DFT results

Task: estimate the r²SCAN result for a freestanding (110) thin film (t = 1.75 nm) of Rh (Fm-3m, No. 225) (13 monolayers) (remark: magnetic here, unlike the bulk, perhaps spuriously; functionals differ widely on its moments).
Answer: maximum magnetic moment per atomic site 0.79 μB, minimum local magnetic moment (negative if antiparallel to the largest) -0.79 μB and sum of local magnetic moments per 13-atom cell 0.00 μB